First-principles data

We ran PBEsol ΔSCF on r²SCAN+rVV10 geometries on an N atom (bonded to 2 C and Ta, and to Zn of the surface) of intact adsorbed Ta(NMe2)5 on bare, unpassivated amorphous InGaZnO$_4$ (coverage 0.86 per nm²) (remark: its lab check passed, but had no case like this; one small patch, and a learned potential made the glass; partly dissociated, with a bond stretched by over 18%; at best metastable, as a reacted form is lower; a bond of the surface opens) and found that its N 1s core-level binding energy (CLBE, from the surface's pre-adsorption vacuum level, aligned to one measured peak) is 403.82 eV.

We ran r²SCAN+rVV10 on the reaction O-H* + MoO2Cl2 → O-MoO2Cl* + HCl at a full inhibitor layer of 2,2,6,6-tetramethyl-3,5-heptanedione (enol) (bound by Hthd + OH* → C11H19O2* + H2O; 1.4 per nm²) on a-SiO$_2$ with a surface OH coverage of 4.1 per nm² (1.45 nm² cell) (remark: one patch of a glass that a learned potential made; the reference layer relaxed to a lower form; the slab has a lower form) and found that its TS bond length of the reacting H–Cl pair is 1.53 Å, its TS bond length of the reacting Mo–O pair is 2.02 Å, its TS bond length of the reacting O–H pair is 1.24 Å and its TS bond length of the reacting Mo–Cl pair is 2.94 Å.